Computed values

Formula	Symmetry	Case	Functional	Remark	Result	experiment
NbMoC2	P-3m1	neutral C interstitial, 36-atom cell, from the pure elements	r2SCAN	-	formation enthalpy 1.82 eV	-
zinc-blende gallium phosphide	F-43m, #216	(110) face, 5.8 Å slab	PBE+D4	-	EA 4.91 eV	electron affinity 3.45 eV (single crystal, (110) face, cleaved surface, approximate preliminary value, photoemission)
Ga2NP	R3m, #160	(11-20) face, 7.0 Å slab	r²SCAN+rVV10	-	EA 4.25 eV	-
Ta2Ga3	P4/m, #83	(100) face, 16.0 Å slab	PBE	-	surface energy σ 1.48 J/m²	-
HfVO4	Pmn21	neutral V-on-Hf antisite, 24-atom cell	HSE06	doubtful	calculated widest DOS gap near the Fermi level EF 1.302 eV	-
In2GaAlSb4	P-4m2	-	PBE	-	calculated energy of the lowest unoccupied state relative to the highest occupied state 0.000 eV	-
Rb2SbBr6 (rubidium hexabromoantimonate(IV))	Fm-3m, #225	-	PBEsol	-	formation energy per atom -1.26 eV atom⁻¹	-
AuCuIn2	P-3m1, #164	-	PBEsol	-	N(E) within ~0.2 eV of EF 0.421 states/eV per atom; mean magnitude of the group velocity on the Fermi surface 10.23 10⁵ m/s	-
MgZn3Te4	P-43m, #215	-	SevenNet-l3i5 (machine-learned potential)	-	mixing energy relative to ZnTe and MgTe in the F-43m structure 7.928 meV per atom	-
Al5InP5As	R3, #146	-	GFN1-xTB (tight binding)	-	V/N 22.2 Å3/atom	-
LiGaTe2 (lithium gallium telluride)	P-4m2, #115	-	PET-OMat-S (machine-learned potential)	-	V/N 30.4 Å3/atom	-
ScYN2	P4/mmm, #123	neutral scandium interstitial, 32-atom supercell, elemental reference states	PBEsol	-	formation enthalpy 4.54 eV	-
LiAlO2	P41212	(001) surface, 9.4 Å film	PBE	-	calculated energy band gap 3.87 eV	-
CdPdO2	Pmna	(110) surface, 7.0 Å film	r2SCAN	-	EA 4.73 eV	-
In3GaSc2N6	Cm, #8	-	PET-OMAD-S (machine-learned potential)	-	formation energy per atom -0.67 eV atom⁻¹	-
Ba3N	P-31m, #162	neutral nitrogen vacancy defect, in the barium-rich limit, using a cell of 24 atoms	r2SCAN	-	formation enthalpy 0.56 eV	-
fluorite-type LuH2	Fm-3m	neutral H interstitial, 24-atom cell, H-rich	PBE+D3(BJ)	doubtful: it includes the strain energy of another functional's geometry	formation enthalpy -0.29 eV	-
AlGaB2N4	Amm2, #38	-	WC	-	electron effective mass m* 0.48 m_e	-
GaAl2SbAs2	I-4m2, #119	(100) face, 8.4 Å slab	HSE06@PBE	-	calculated lowest direct band-gap energy E_dir 1.691 eV	-
Ti3Pt3GeSi2	P-62m, #189	-	PET-OMat-S (machine-learned potential)	-	V/N 15.4 Å3/atom	-
Cd6Te4SSe	Cm, #8	-	PET-OMat-S (machine-learned potential)	-	V/N 33.4 Å3/atom	-
Mg (magnesium)	R-3m, #166	(11-20) face, 9.6 Å slab	PBE	-	WF 3.59 eV	Mg (P63/mmc): work function 3.64 eV (clean surface in vacuum)
Al5InP6	Cm	(010) surface, 5.9 Å film	PET-OMAD-S+D3(BJ) (machine-learned potential)	-	surface energy σ 1.31 J/m²	-
TiCrP	P-62m, #189	(10-10) face, 5.5 Å slab	PBE	doubtful	average nearest-neighbor distance 2.391 Å; vertical distance between the film's topmost and bottommost nuclei 4.137 Å; minimum nearest-neighbour distance 2.269 Å	-
Y7TiN8	Fmm2	close pair	r2SCAN	-	a-axis length 9.610 Å; b lattice parameter 13.65 Å; c 13.65 Å; shortest Ti–Ti distance 3.330 Å	-
Li4Au2GaPb	R3m	In substituting for Pb, 1 in 4	RPBE+D3	-	N(E) within ~0.4 eV of EF 0.290 states/eV per atom	-
Rb2Sn2O3	R-3m, #166	neutral rubidium vacancy defect (site 2 of 2), 28-atom supercell, elemental reference states	PBEsol	doubtful: it includes the strain energy of another functional's geometry	formation enthalpy 2.52 eV	-
alpha-quartz germanium dioxide	P3_121, #152	(0001) face, 13.4 Å slab	PW91	-	surface energy σ 0.66 J/m²	-
TaNO	C2/m	(001) surface, 19.2 Å film	PBEsol	-	EA 4.45 eV	-
Ru2RhCoAl4	Cmmm	-	PW91	-	N(E) within ~0.4 eV of EF 0.475 states/eV per atom	-
zinc-blende InSb	F-43m	(110) surface, 14.1 Å film	HSE06	-	EA 3.92 eV	electron affinity 4.59 eV (single crystal, (110) face, photoelectric threshold minus gap)
CsTlClI	P4mm, #99	(110) face, 10.5 Å slab	PBE	-	calculated lowest direct band-gap energy E_dir 2.925 eV	-